Calculated properties

formula, system, method, remark, shortest bond from adsorbate O to surface W [angstrom]
"MeOH adsorbed on bare tetragonal W2N(001), of the β-Mo2N type", "coverage 0.68 per nm², intact", rev-vdW-DF2, "the surface is metastable, as it has a lower form", 2.22